Compound & Space group & System & lab value & Method & Remark & Result \\
\hline
molybdenum tetraboride(110) slab & Immm & thickness t = 7.6 Å & - & PBE & - & N(E) within ~0.2 eV of E_F 0.269 states/eV per atom \\
Mg3H2Cl4 & - & (100)-oriented film, ≈7-Å-thick layer, indices in the ordered crystal's lattice basis & - & PBEsol & - & a-axis length 7.257 angstrom; b-axis length 7.288 angstrom; thickness between the outermost atoms 7.534 angstrom \\
hcp zinc(10-11) slab & P63/mmc & thickness t = 8.3 Å & Zn (P63/mmc): mean surface energy 0.83 J/m² (solid-vapor, at the melting point) & PBE+D4 & doubtful: it includes the strain energy of another functional's geometry & E_surf 1.0 J/m² \\
TiIrBr6 & C2 & 2D sheet, 1 monolayer & - & PBE+D3(BJ) & - & magnetization M 0.1 Bohr magnetons per atom \\